{"formula": "YZnGa", "sg": "P-6m2, #187", "xc": "PET-OMAD-S (machine-learned potential)", "remark": "without LO-TO splitting", "highest Γ-point phonon frequency [cm-1]": 223}
{"formula": "barium metaniobate (BaNb2O6)", "sg": "Pmma, #51", "case": "+0.8% biaxial strain in the (010) plane", "xc": "GGA-PBEsol", "remark": "doubtful: the result may have an error that comes from the set-up or the analysis", "CBM effective mass [m₀]": 0.61}